Computed values

KAuS (Cmcm) | r2SCAN+rVV10 | mean Bader effective charge QB of K: 0.82 e | mean Bader effective charge QB of Au: -0.06 e | mean Bader effective charge QB of S: -0.76 e
Y4CuAl (C2/c) | r2SCAN meta-GGA | occupation n_4d per Y atom: 2.0 | centroid of the occupied Y 4d PDOS (EF = 0): -1.25 eV | occupation n_3d per Cu atom: 9.7 | centroid of the occupied Cu 3d PDOS (EF = 0): -3.36 eV | occupation n_3p per Al atom: 2.6 | centroid of the occupied Al 3p PDOS (EF = 0): -1.46 eV
CrMo₃Nb₄ (P4/mmm) | r2SCAN meta-GGA | Fermi-level DOS projected onto Nb 4d orbitals (per eV per Nb atom): 0.47 | Fermi-level DOS projected onto Mo 4d orbitals (per eV per Mo atom): 0.60 | Fermi-level DOS projected onto Cr 3d orbitals (per eV per Cr atom): 1.09
FeO₆Si₂Zn (C2/c) | r2SCAN+U | electron mass 11° off the ab-plane normal: 0.43 m_e | electron effective mass along b: 0.48 m_e | electron effective mass me* at 11° from a: 0.52 m_e
C16H36Cu2F12N6O4P2 (P-1) | r2SCAN+rVV10 | mean Bader effective charge QB of N: -1.09 e | mean Bader effective charge QB of H: 0.11 e | mean Bader effective charge QB of Cu: 1.09 e | mean Bader effective charge QB of C: 0.45 e | mean Bader effective charge QB of P: 4.00 e | mean Bader effective charge QB of O: -1.26 e
AuCoHf₄ (P4/mmm) | r2SCAN meta-GGA | average Bader volume per Hf atom: 17.8 Å3 | average Bader volume per Co atom: 18.6 Å3 | average Bader volume per Au atom: 24.3 Å3
Cs₂N₂O₅ (Ima2) | r2SCAN shifted to the HSE06 gap | absorption threshold for vertical transitions at α = 1 μm⁻¹: 4.34 eV | computed absorption onset energy minus bandgap: 0.09 eV | absorption threshold for vertical transitions at α = 10 μm⁻¹: 6.37 eV | α_dir(589 nm): 0.00 per μm | maximum theoretical PV efficiency for a 0.5-micrometer-thick absorber (direct absorption only): 0.0 %
Bi2TeO5 (P21/c) | r2SCAN meta-GGA | mean Bader effective charge QB of Bi: 1.95 e | mean Bader effective charge QB of Te: 2.33 e | mean Bader effective charge QB of O: -1.25 e
Ag₃Al₂La (Cmmm) | r2SCAN meta-GGA | elastic stiffness constant C11: 155 GPa | elastic stiffness constant C12: 59.7 GPa | elastic stiffness constant C13: 48.6 GPa | elastic stiffness constant C22: 137 GPa | elastic stiffness constant C23: 66.9 GPa | elastic stiffness constant C33: 173 GPa
BaPtSb₂ (Cmcm) | r2SCAN+rVV10 | occupation n_5p per Sb atom: 3.7 | centroid of the occupied Sb 5p PDOS (EF = 0): -3.24 eV
Pt₄ScSn₃Sr₂ (P-4m2) | r2SCAN meta-GGA | EFG tensor eigenvalue Vzz for Sr: 2.00 ×10²¹ V/m² | ηQ(Sr): 0.10 | Sr quadrupolar coupling constant CQ (absolute value): 14.8 MHz | highest NQR transition frequency for Sr: 2.46 MHz | EFG tensor eigenvalue Vzz for Sc: 2.95 ×10²¹ V/m² | ηQ(Sc): 0.00
C₂La₇Sn₃ (Cmmm) | r2SCAN meta-GGA | formation energy from the elements: -0.6 eV/atom